First-principles data

LDA run on Br1 Cd1 Cs1 I2 (No. 25) finished: energy relative to the Pmmm order = 12.18 meV/atom